crystal & symmetry & lab value & theory & remark & result \\
\hline
Zr$_{3}$Cu/silica interface & - & - & r2SCAN & a learned potential made the glass & Φ$_{m}$,eff 3.52 eV; metal work function after separation from the dielectric 3.48 eV; work per unit area to separate the interface without relaxation 2.06 J m⁻² \\
ruthenium(0001)/lithium phosphate (010) (lithiophosphate structure) & - & - & r2SCAN+rVV10 & - & separation between the metal and substrate slabs 2.38 Å \\
P63/mmc Re(0001) on R-3 CaSnO3(0001) & - & - & r2SCAN+rVV10 with HSE06 band edges & this method failed a lab check: a barrier's change between two metals on one substrate & n-type Schottky barrier -0.157 eV; p-type Schottky barrier 4.96 eV \\
Ga on InP(110) & - & Ga on InP: Schottky barrier for electrons 0.6 eV (single crystal, (110) face, n-type, clean UHV-cleaved surface, I-V) & r2SCAN with HSE06 band edges & this method failed a lab check: a barrier's change between two contacts on one III–V crystal; this method failed a lab check: a barrier's change between two nitrides or other such compounds on Si or Ge & n-type Schottky barrier 0.479 eV; p-type Schottky barrier 0.858 eV \\
cubic germanium(100) covered by tetragonal barium orthostannate (001), lattice match 4 & - & - & r2SCAN+rVV10 with HSE06 band edges & - & valence-band offset (Ba$_{2}$SnO$_{4}$ minus Ge) -2.93 eV; conduction-band offset (Ba$_{2}$SnO$_{4}$ minus Ge) 0.819 eV \\
cubic strontium sulfide (100) covered by zinc-blende zinc telluride (100) & - & - & r2SCAN+rVV10 with HSE06 band edges & - & valence-band offset (ZnTe minus SrS) 1.56 eV; conduction-band offset (ZnTe minus SrS) 0.180 eV \\
film of cubic niobium-tin(100) on silica(100) [I$\bar{4}$2d] & - & - & r2SCAN+rVV10 & - & shortest film–substrate distance 1.95 Å \\
cubic rubidium hydride (110) covered by tetragonal silver indium selenide (110) & - & - & r2SCAN+rVV10 with HSE06 band edges & - & valence-band offset (AgInSe$_{2}$ minus RbH) 1.29 eV; conduction-band offset (AgInSe$_{2}$ minus RbH) -1.73 eV \\
film of trigonal CaZn$_{2}$As$_{2}$(10$\bar{1}$1) on monoclinic Ba$_{2}$Bi$_{2}$O$_{5}$(100) & - & - & r2SCAN+rVV10 & - & work of separation W$_{sep}$ 0.681 J m⁻²; shortest film–substrate distance 2.22 Å; dipole-induced potential shift at the interface 0.542 eV \\
Pm-3m SrHg(110) on Fm-3m SrF2(110) & - & - & r2SCAN+rVV10 & this method failed a lab check: work of separation & work of separation W$_{sep}$ 0.864 J m⁻² \\
magnesium chloride/WSeTe bilayer & - & - & r2SCAN+rVV10 with HSE06 band edges & this method failed a lab check: barrier for holes & valence-band offset (WSeTe minus MgCl$_{2}$) 4.61 eV \\
film of α-Ti$_{3}$AlC$_{2}$(0001) on tetragonal Pt$_{3}$Ge(211) & - & - & r2SCAN+rVV10 & - & work of separation W$_{sep}$ 4.98 J m⁻²; shortest film–substrate distance 2.44 Å; junction contact potential -0.599 eV \\
film of tetragonal pentatungsten trisilicide (100) on hexagonal nickel antimonide (10$\bar{1}$0) & - & - & r2SCAN+rVV10 & - & work of separation W$_{sep}$ 1.87 J m⁻²; shortest film–substrate distance 2.25 Å; junction contact potential -0.436 eV \\
cobalt(0001)/lanthanum aluminate (11$\bar{2}$0) (rhombohedral perovskite structure) & - & - & r2SCAN+rVV10 with HSE06 band edges & - & n-type Schottky barrier 1.55 eV \\
Mo0.75W0.25S2 on InSe & - & - & r2SCAN+rVV10 & - & binding energy per unit area 14.4 meV/Å^2; separation between the two sheets 3.46 Å; interface dipole (ID) -0.00493 eV \\
a-SiO$_{2}$/a-HfO$_{2}$ interface with Pr–Ta oxide interlayer (cation ratio 75:25) & - & - & r2SCAN & a learned potential made the glass & ΔVt -0.330 V; change in thickness on adding the layer 2.88 Å; energy per cation relative to the crystalline oxide -0.434 eV \\
film of rhombohedral cadmium cyanamide (01$\bar{1}$2) on rhombohedral AgScO$_{2}$(0001) & - & - & r2SCAN+rVV10 & - & work of separation W$_{sep}$ 0.790 J m⁻²; shortest film–substrate distance 2.10 Å; dipole-induced potential shift at the interface -0.517 eV \\
cubic silicon(110) covered by orthorhombic platinum tetrafluoride (010), lattice match 4 & - & - & r2SCAN+rVV10 with HSE06 band edges & - & valence-band offset (PtF$_{4}$ minus Si) -0.875 eV; conduction-band offset (PtF$_{4}$ minus Si) 1.31 eV \\
single-layer hafnium diselenide supported on hafnium nitride (100) & - & - & r2SCAN+rVV10 & - & energy per unit area to separate the interface into unrelaxed slabs 1.71 J m⁻²; sheet-to-surface distance 2.76 Å; work function Φ of the contact 2.29 eV; vacuum level change (sheet-covered minus bare surface) 2.43 eV \\
film of tetragonal tin(101) on B2 ErMg(110) & - & - & r2SCAN+rVV10 & - & work of separation W$_{sep}$ 2.12 J m⁻²; shortest film–substrate distance 2.89 Å; junction contact potential 0.346 eV \\
film of magnesium on SiGe(110) & - & - & r2SCAN & - & specific interface energy γ$_{i}$ 0.504 J m⁻² \\
film of trigonal Ho$_{2}$O$_{2}$Se(0001) on loellingite iron diarsenide (010) & - & - & r2SCAN+rVV10 & - & work of separation W$_{sep}$ 0.519 J m⁻²; shortest film–substrate distance 1.87 Å; dipole-induced potential shift at the interface -1.01 eV \\
FeGaMn & P6$_{3}$/mmc & - & r2SCAN & - & D$_{calc}$ 7.50 g/cm^3; E$_{compound}$ − E$_{competing}$ phases 72 meV per atom; cohesive energy E$_{c}$ 3.68 eV per atom; total density of states (TDOS) at E$_{F}$ 0.22 per eV per atom \\
film of hexagonal Mo$_{2}$GaC(0001) on cubic silicon(111), lattice match 3 & - & - & r2SCAN+rVV10 & this method failed a lab check: work of separation & work of separation W$_{sep}$ 3.79 J m⁻² \\